DFT results

Within DFT-HSE06, monoclinic Hg₂Sn₂Bi₃As [No. 5] is found to have a theoretical energy gap of 0.00 eV. Within DFT-PBEsol, Li2InAlSe2S2 [C2] is found to have a theoretical energy gap of 1.84 eV.